Na2BeP (space group P4/nmm) by r²SCAN -> net magnetization 0.00 μB/atom
TiNa₄S₄ (space group No. 121) by r2SCAN+rVV10 -> net magnetization 0.00 μB/atom